DFT results

| Compound | Symmetry | Case | Functional | Result |
|---|---|---|---|---|
| L12 ScIr3 | - | - | r²SCAN | average volume per atom 15.1 Å³ per atom |
| CaCu4Si3 | P4/mmm | - | r²SCAN | lattice parameter a 4.012 angstrom; cell parameter along the c axis 7.526 angstrom |
| CaLaAl2Si2 | P-3m1 | Na substituting for Ca, 1 in 4 | GGA-PBEsol | electronic DOS in a window of about ±0.4 eV centered on the Fermi energy 0.447 states/eV per atom |
| Sc3SiSe2 | Immm | - | GGA-PBEsol | electronic DOS in a window of about ±0.2 eV centered on the Fermi energy 0.321 states/eV per atom |